Task: estimate the PET-OMat-S (machine-learned potential) result for orthorhombic Al3PAs2 (#44).
Answer: mean atomic volume 22.6 Å³ per atom

Q: What does GGA-PBEsol give for orthorhombic HfNb3N4 (#25)?
A: The mean atomic volume is 10.6 Å³ per atom.

Q: What does MACE-MPA-0 (machine-learned potential) give for monoclinic Ge6SSe3Te2 (#8)?
A: The Hill shear modulus is 13.96 GPa, the Hill-averaged Young's modulus is 36.57 GPa, the ν_VRH is 0.310, the longitudinal sound velocity vl (polycrystalline) is 3.076 km/s, the S-wave velocity of the polycrystalline material is 1.615 km/s and the elastic-constant Debye temperature TD is 184.3 K.

Task: estimate the DFT-LDA result for w-BN (P63mc).
Answer: Hill shear modulus 405.3 GPa, Hill-averaged Young's modulus 905.3 GPa, single-crystal elastic constant C11 980.1 GPa, single-crystal elastic constant C12 137.3 GPa and single-crystal elastic constant C13 57.04 GPa
When BN (cubic, F-43m) is measured, the shear modulus is 405 GPa (polycrystal, 298 K, binderless sintered, grain size 2-12 um). When BN (hexagonal, P63/mmc) is measured, the Young's modulus is 85.91 GPa (ceramic, 296 K, hot-pressed, anisotropic, parallel direction).

Task: estimate the GGA-PBE result for hexagonal Zn4InGaO7 (#194) (+1.2% (0001) biaxial strain).
Answer: electron band mass 0.16 m_0

Task: estimate the SevenNet-l3i5 (machine-learned potential) result for MnCo2NiAl4 (Cmmm) (Cmmm order with 71% unlike pairs).
Answer: E_form -0.58 eV/atom

Task: estimate the GGA-PBE result for Mn2SeTe (P-6m2) (-0.5% biaxial strain in the (11-20) plane).
Answer: maximum spin magnetic moment on a single atom 3.876 μ_B, E(ε) − E(0) 0.460 meV per atom and average in-plane stress (tensile positive) -0.486 GPa

Task: estimate the GGA-PBE result for a freestanding sheet of TlGaSeTe (remark: doubtful).
Answer: ionization potential 5.12 eV